Simulation summary

MoNi4Pd2 in P1 was studied in r²SCAN, where its magnetisation equals 0.14 T and its spin polarisation at Fermi level equals -25 %.

Within r2SCAN+rVV10, tetragonal Cs$_2$PdCl$_4$ (caesium tetrachloropalladate(II)) in P4/mmm is found to have a mean Bader charge (Cs) of 0.87 e, a mean Bader charge (Pd) of 0.64 e and a mean Bader charge (Cl) of -0.59 e.